Simulation summary

KAl3(SO4)2(OH)6 (R-3m) was studied in HSE06+D3, where its characteristic Debye temperature Θ equals 697 K.

gadolinium gallium garnet (GGG) was studied in r2SCANh, where its characteristic Debye temperature Θ equals 517 K. Measurements on Gd3Ga5O12 (Ia-3d) find a Debye temperature of 520 K.